Simulation summary

rutile TiO2 with 1 Ti replaced by Mg and 1 oxygen vacancy in a supercell of 8 formula units ((001) epilayer, -2% biaxial strain, most stable atomic arrangement identified, sp. gr. Cm) was studied in GGA-PBEsol (remark: not checked against measurements), where its calculated electronic band gap equals 2.19 eV.
polar orthorhombic (Pca21) ZrO2 with Al on 3.12% of the cation sites and Ta on 3.12% of the cation sites (σ = 0, Zr30AlTaO64 SQS (one configuration), lowest path found for P reversal of 32 f.u., no constraint on the path) was studied in HSE06 on r2SCAN+rVV10 geometries, where its calculated electronic band gap (at the transition state) equals 5.53 eV.